formula & symmetry & case & method & result \\
\hline
CaLaIrNi & Amm2 & - & PBEsol+DMFT & largest persistent d-electron local moment in the paramagnet 0.099 μB; largest instantaneous d-electron local moment 0.981 μB; mass enhancement m*/m 1.214 \\
molybdenum zirconium nitride MoZr$_2$N & C2/m, monoclinic & - & PBEsol+DMFT & largest persistent d-electron local moment in the paramagnet 0.186 μB; largest instantaneous d-electron local moment 1.788 μB; mass enhancement m*/m 1.091 \\
hafnium niobium nitride HfNbN$_2$ & Pmm2, orthorhombic & - & PBEsol+DMFT & largest persistent d-electron local moment in the paramagnet 0.127 μB; largest instantaneous d-electron local moment 1.579 μB; mass enhancement m*/m 1.078 \\
cobalt monoaluminide & Pmmn, orthorhombic & - & PBEsol+DMFT & largest persistent d-electron local moment in the paramagnet 0.274 μB; largest instantaneous d-electron local moment 1.395 μB; mass enhancement m*/m 1.529 \\
NiP2 & Pnnm & on the lattice of NiAs2 & PBEsol+DMFT & largest persistent d-electron local moment in the paramagnet 0.067 μB; largest instantaneous d-electron local moment 1.064 μB; mass enhancement m*/m 1.133 \\
lithium rhodium oxide Li$_3$RhO$_4$ & Cmmm, orthorhombic & - & PBEsol+DMFT & largest persistent d-electron local moment in the paramagnet 1.109 μB; largest instantaneous d-electron local moment 1.705 μB \\
magnesium molybdenum arsenide Mg$_3$MoAs$_4$ & Pmn2$_1$, orthorhombic & - & PBEsol+DMFT & largest persistent d-electron local moment in the paramagnet 0.056 μB; largest instantaneous d-electron local moment 1.778 μB \\
TiMo$_5$ intermetallic & Cmmm, orthorhombic & - & PBEsol+DMFT & largest persistent d-electron local moment in the paramagnet 0.051 μB; largest instantaneous d-electron local moment 1.753 μB; mass enhancement m*/m 1.101 \\
Nb6C3N & R3 & - & PBEsol+DMFT & largest persistent d-electron local moment in the paramagnet 0.085 μB; largest instantaneous d-electron local moment 1.677 μB; mass enhancement m*/m 1.083 \\
cadmium cobalt phosphide CdCo$_2$P$_2$ & I4/mmm, tetragonal & +1.5% biaxial (100) strain at constant perpendicular cell length & PBEsol+DMFT & largest persistent d-electron local moment in the paramagnet 0.211 μB; largest instantaneous d-electron local moment 1.372 μB; mass enhancement m*/m 1.389 \\
terbium manganese cobalt silicide Tb$_2$MnCo$_3$Si$_4$ & C222, orthorhombic & - & PBEsol+DMFT & largest persistent d-electron local moment in the paramagnet 0.746 μB; largest instantaneous d-electron local moment 2.038 μB; mass enhancement m*/m 1.424 \\
Pd & Fm-3m & +0.8% uniaxial strain along [111] & PBEsol+DMFT & largest persistent d-electron local moment in the paramagnet 0.140 μB; largest instantaneous d-electron local moment 0.741 μB; mass enhancement m*/m 1.303 \\